NpNiSi2 (Cmcm): calculated and measured properties

Band gap. Experiment gives 0 eV (a metal, no gap). Calculations give 0.00 eV with r2SCAN.